First-principles data

We ran r²SCAN on Ni<sub>6</sub>GeTe<sub>2</sub> [I4mm] and found that its elastic constant (C66) is 42.0 GPa.
We ran r2SCAN+rVV10 on CrIn<sub>2</sub>Te<sub>4</sub> [P-3m1] and found that its elastic constant (C44) is 6.0 GPa.